HSE06 ΔSCF on r²SCAN+rVV10 geometries run on bare a-HfO2, surface Hf atom (bonded to 5 O; 1.9 Å below the surface's top heavy atom; one of 3 alike) (remark: its lab check passed, but had no case like this; one small patch, and a learned potential made the glass; its calibration, in a metal, may not carry over; less sure for a transition metal in a compound) finished: Hf 4f7/2 core ionization energy (vacuum-level reference, calibrated using one measured peak) = 21.94 eV